- Y2AgCuO4 in Amm2: DFT (r2SCAN) density 6.55 g/cm³, energy above competing phases 68 meV/atom, cohesive energy 5.84 eV/atom, states at Fermi level 0.11 per eV per atom
- InTiO3 in P-31m: r2SCAN+U density 4.48 g/cm³